First-principles data

Within HSE06+MBD-FI (on r2SCAN+rVV10's structures), S4Sn2Zr [Pbam] (scheme: MBD-FI, parts: chains) is found to have a chain–chain binding energy from HSE06 with many-body dispersion (MBD-FI) of 246 meV/Å.